DFT results

HSE06 on r2SCAN geometries gives an O atom (bonded to 2 Ga; 3.87 Å from the defect) at an O vacancy holding one H (charge +1; as H on metal; the missing O was bonded to 1 In, 1 Ga and 1 Zn; nearest metals Ga at 2.0 Å, In at 2.1 Å, Zn at 2.7 Å, In at 3.1 Å and Ga at 3.4 Å) in amorphous InGaZnO4 generated with a cooling rate of 270 K/ps (remark: such values missed their lab check; a learned potential made the glass) a quadrupole coupling C_Q of ¹⁷O of -5.77 MHz.